With LAK on r2SCAN geometries, we obtain for an O atom (bonded to 1 In and 2 Ga; 3.05 Å from the defect) at an O vacancy (charge +2; the missing O was bonded to 3 In and 1 Ga; nearest metals In at 2.1 Å, Ga at 2.1 Å, In at 2.4 Å, In at 2.7 Å and Ga at 3.1 Å) in amorphous indium gallium oxide with an atomic In:Ga ratio of 2:1 (remark: such values missed their lab check; a learned potential made the glass) a quadrupole coupling C_Q of ¹⁷O of 3.69 MHz.

Calculations on an O atom (bonded to 3 In; 2.98 Å from the defect) at interstitial H (charge -1; as H on metal; nearest metals Zn at 1.8 Å, In at 1.8 Å, Zn at 3.0 Å, Ga at 3.0 Å and In at 3.0 Å) in amorphous In-Ga-Zn oxide (In:Ga:Zn = 2:1:2) with HSE06 on r2SCAN geometries (remark: such values missed their lab check; a learned potential made the glass; usually not the lowest form at this charge; includes a lasting rearrangement of the glass) yield a quadrupole coupling C_Q of ¹⁷O of 4.94 MHz.

With DFT-r2SCAN, we obtain for an O atom (bonded to 3 In at 2.02 to 2.11 Å) in a-In–Ga–Zn–O with cation ratio In:Ga:Zn = 2:1:1 (sample 7, generated by quenching, no defect introduced) (remark: such values missed their lab check; a learned potential made the glass) a quadrupole coupling C_Q of ¹⁷O of 4.99 MHz and a field-gradient asymmetry η of 0.66.

With HSE06 on r2SCAN geometries, we obtain for an O atom (bonded to 3 In and 1 Zn; 3.95 Å from the defect) at interstitial H (charge -1; as a hydroxyl; nearest metals In at 2.3 Å, Zn at 2.3 Å, In at 2.4 Å, In at 2.5 Å and In at 2.9 Å) in amorphous In-Zn oxide (In:Zn = 2:1) (remark: such values missed their lab check; a learned potential made the glass; it may ionize in a larger cell; metals trap two of the electrons, and in HSE06 such forms are almost never as stable as charge +1; includes a lasting rearrangement of the glass; the sign means little, as η is near 1) a quadrupole coupling C_Q of ¹⁷O of 0.66 MHz.

Calculations on an O atom (bonded to 2 Ga and 1 Zn; 3.91 Å from the defect) at an O vacancy (charge 0; the missing O was bonded to 2 In and 1 Ga; nearest metals In at 1.4 Å, Ga at 1.7 Å, In at 2.2 Å, Ga at 3.7 Å and Ga at 3.7 Å) in non-crystalline InGaZnO4 with LAK on r2SCAN geometries (remark: such values missed their lab check; a learned potential made the glass) yield a quadrupole coupling C_Q of ¹⁷O of 4.72 MHz.

With DFT-r2SCAN, we obtain for an O atom (bonded to 2 Ga and 1 Zn at 1.81 to 1.94 Å) (the lower in coupling of 2 such) in amorphous gallium zinc oxide with an atomic Ga:Zn ratio of 5:1 (sample 1, generated by quenching, no defect introduced) (remark: such values missed their lab check; a learned potential made the glass) a quadrupole coupling C_Q of ¹⁷O of -4.79 MHz and a field-gradient asymmetry η of 0.83.

Calculations on an O atom (bonded to 2 Ga and 1 Zn at 1.84 to 1.96 Å) in amorphous In-Ga-Zn oxide (In:Ga:Zn = 1:3:2) (defect-free, quenched sample 2) with DFT-r2SCAN (remark: such values missed their lab check; a learned potential made the glass) yield a quadrupole coupling C_Q of ¹⁷O of 5.59 MHz and a field-gradient asymmetry η of 0.45.

Calculations on an O atom (bonded to 1 Ga and 2 Zn; 2.07 Å from the defect) at interstitial H (charge +1; as a hydroxyl; nearest metals Zn at 2.5 Å, Zn at 2.5 Å, In at 2.6 Å, Zn at 2.7 Å and In at 2.7 Å) in a-In–Ga–Zn–O with cation ratio In:Ga:Zn = 1:1:4 with LAK on r2SCAN geometries (remark: such values missed their lab check; a learned potential made the glass; includes a lasting rearrangement of the glass) yield a quadrupole coupling C_Q of ¹⁷O of 3.57 MHz.

Calculations on an O atom (bonded to 4 Zn; 2.72 Å from the defect) at interstitial H (charge -1; as H on metal; nearest metals Zn at 1.7 Å, Zn at 1.7 Å, Zn at 1.8 Å, Zn at 2.8 Å and In at 3.2 Å) in amorphous indium zinc oxide with an atomic In:Zn ratio of 1:2 with HSE06 on r2SCAN geometries (remark: such values missed their lab check; a learned potential made the glass; it may ionize in a larger cell; usually not the lowest form at this charge) yield a quadrupole coupling C_Q of ¹⁷O of 2.02 MHz.

With HSE06 on r2SCAN geometries, we obtain for an O atom (bonded to 2 In, 1 Ga and 1 Zn at 1.83 to 2.27 Å) in a-In–Ga–Zn–O with cation ratio In:Ga:Zn = 4:1:1 (sample 1, generated by quenching, no defect introduced) (remark: such values missed their lab check; a learned potential made the glass; the sign means little, as η is near 1) a quadrupole coupling C_Q of ¹⁷O of -3.01 MHz.

With DFT-r2SCAN, we obtain for an O atom (bonded to 2 Ga and 1 Zn; 2.65 Å from the defect) at an O vacancy holding one H (charge +1; as H on metal; the missing O was bonded to 3 In and 1 Ga; nearest metals Ga at 2.1 Å, In at 2.2 Å, In at 2.3 Å, In at 2.6 Å and Zn at 3.6 Å) in a-In–Ga–Zn–O with cation ratio In:Ga:Zn = 3:2:1 (remark: such values missed their lab check; a learned potential made the glass; the sign means little, as η is near 1) a quadrupole coupling C_Q of ¹⁷O of 4.11 MHz and a field-gradient asymmetry η of 0.95.

With DFT-r2SCAN, we obtain for an O atom (bonded to 1 In, 1 Ga and 2 Zn at 1.93 to 2.19 Å) in a-In–Ga–Zn–O with cation ratio In:Ga:Zn = 1:1:2 (sample 3, generated by quenching, no defect introduced) (remark: such values missed their lab check; a learned potential made the glass) a quadrupole coupling C_Q of ¹⁷O of 2.45 MHz and a field-gradient asymmetry η of 0.50.

Calculations on an O atom (bonded to 1 In and 2 Ga; 3.25 Å from the defect) at an O vacancy (charge +2; the missing O was bonded to 1 In and 2 Ga; nearest metals Ga at 1.7 Å, Ga at 1.9 Å, In at 2.2 Å, In at 3.2 Å and Ga at 3.5 Å) in amorphous indium gallium oxide with an atomic In:Ga ratio of 1:2 with DFT-r2SCAN (remark: such values missed their lab check; a learned potential made the glass) yield a quadrupole coupling C_Q of ¹⁷O of 6.28 MHz and a field-gradient asymmetry η of 0.14.

Calculations on an O atom (bonded to 2 In and 1 Ga; 3.01 Å from the defect) at interstitial H (charge -1; as a hydroxyl; nearest metals In at 2.4 Å, In at 2.5 Å, In at 2.9 Å, Ga at 2.9 Å and Ga at 3.3 Å) in a-In–Ga–Zn–O with cation ratio In:Ga:Zn = 3:1:1 with LAK on r2SCAN geometries (remark: such values missed their lab check; a learned potential made the glass; metals trap two of the electrons, and in HSE06 such forms are almost never as stable as charge +1) yield a quadrupole coupling C_Q of ¹⁷O of 4.80 MHz.

With HSE06 on r2SCAN geometries, we obtain for an O atom (bonded to 2 In, 1 Ga and 1 Zn; 3.80 Å from the defect) at interstitial H (charge -1; as a hydroxyl; nearest metals Zn at 2.6 Å, In at 2.7 Å, In at 2.8 Å, In at 3.0 Å and Ga at 3.2 Å) in amorphous In-Ga-Zn oxide (In:Ga:Zn = 2:2:1) (remark: such values missed their lab check; a learned potential made the glass; metals trap two of the electrons, and in HSE06 such forms are almost never as stable as charge +1; includes a lasting rearrangement of the glass) a quadrupole coupling C_Q of ¹⁷O of 2.54 MHz.

With HSE06 on r2SCAN geometries, we obtain for an O atom (bonded to 2 In and 2 Zn at 1.88 to 2.20 Å) in amorphous In-Ga-Zn oxide (In:Ga:Zn = 5:1:6) (defect-free, quenched sample 1) (remark: such values missed their lab check; a learned potential made the glass; the sign means little, as η is near 1) a quadrupole coupling C_Q of ¹⁷O of 2.04 MHz.

Calculations on an O atom (bonded to 2 In, 1 Ga and 1 Zn; 3.59 Å from the defect) at an O vacancy holding one H (charge +1; as H on metal; the missing O was bonded to 2 In, 1 Ga and 1 Zn; nearest metals In at 2.0 Å, In at 2.2 Å, Zn at 2.5 Å, Ga at 2.8 Å and Zn at 3.6 Å) in a-In–Ga–Zn–O with cation ratio In:Ga:Zn = 5:1:3 with HSE06 on r2SCAN geometries (remark: such values missed their lab check; a learned potential made the glass; the structure isn't a minimum in HSE06) yield a quadrupole coupling C_Q of ¹⁷O of 2.56 MHz.

Calculations on an O atom (bonded to 1 In, 1 Ga and 1 Zn at 1.84 to 2.07 Å) (the higher in coupling of 2 such) in a-In–Ga–Zn–O with cation ratio In:Ga:Zn = 1:4:1 (sample 1, generated by quenching, no defect introduced) with LAK on r2SCAN geometries (remark: such values missed their lab check; a learned potential made the glass; the sign means little, as η is near 1) yield a quadrupole coupling C_Q of ¹⁷O of -4.36 MHz.

Calculations on an O atom (bonded to 1 Ga and 2 Zn; 2.96 Å from the defect) at an O vacancy (charge 0; the missing O was bonded to 4 Zn; nearest metals Zn at 1.4 Å, Zn at 1.9 Å, Zn at 1.9 Å, Ga at 3.3 Å and Zn at 3.5 Å) in amorphous gallium zinc oxide with an atomic Ga:Zn ratio of 1:5 with DFT-r2SCAN (remark: such values missed their lab check; a learned potential made the glass) yield a quadrupole coupling C_Q of ¹⁷O of 3.10 MHz and a field-gradient asymmetry η of 0.75.

Calculations on an O atom (bonded to 1 In and 2 Ga; 4.00 Å from the defect) at interstitial H (charge -1; as H on metal; nearest metals In at 1.9 Å, In at 2.0 Å, In at 3.2 Å, In at 3.4 Å and In at 3.5 Å) in amorphous indium gallium oxide with an atomic In:Ga ratio of 3:1 with LAK on r2SCAN geometries (remark: such values missed their lab check; a learned potential made the glass; usually not the lowest form at this charge) yield a quadrupole coupling C_Q of ¹⁷O of 5.50 MHz.

With LAK on r2SCAN geometries, we obtain for an O atom (neighbours In at 2.05 Å (which has 4 O), In at 2.07 Å (5 O), In at 2.11 Å (5 O); 2.75 Å from the defect) at an O vacancy (charge 0; the missing O was bonded to 3 In; nearest metals In at 1.9 Å, In at 2.5 Å, In at 2.5 Å, In at 3.1 Å and In at 3.3 Å) in amorphous In-Zn oxide (In:Zn = 5:1) (remark: such values missed their lab check; a learned potential made the glass; it may ionize in a larger cell) a quadrupole coupling C_Q of ¹⁷O of 4.43 MHz and a field-gradient asymmetry η of 0.14.

With HSE06 on r2SCAN geometries, we obtain for an O atom (bonded to 3 Ga; 3.37 Å from the defect) at an O vacancy (charge +2; the missing O was bonded to 3 Ga; nearest metals Ga at 2.6 Å, Ga at 2.8 Å, Ga at 2.8 Å, Ga at 3.0 Å and Ga at 3.2 Å) in non-crystalline Ga2O3 (remark: such values missed their lab check; a learned potential made the glass) a quadrupole coupling C_Q of ¹⁷O of 3.46 MHz.

With DFT-r2SCAN, we obtain for an O atom (bonded to 1 In and 3 Zn at 1.93 to 2.10 Å) in amorphous indium zinc oxide with an atomic In:Zn ratio of 1:3 (sample 1, generated by quenching, no defect introduced) (remark: such values missed their lab check; a learned potential made the glass) a quadrupole coupling C_Q of ¹⁷O of -1.82 MHz and a field-gradient asymmetry η of 0.83.

With HSE06 on r2SCAN geometries, we obtain for an O atom (bonded to 4 In; 3.91 Å from the defect) at interstitial H (charge +1; as a hydroxyl; nearest metals In at 2.6 Å, In at 2.6 Å, In at 2.9 Å, In at 3.0 Å and In at 3.2 Å) in non-crystalline In2O3 (remark: such values missed their lab check; a learned potential made the glass; the sign means little, as η is near 1) a quadrupole coupling C_Q of ¹⁷O of -1.67 MHz.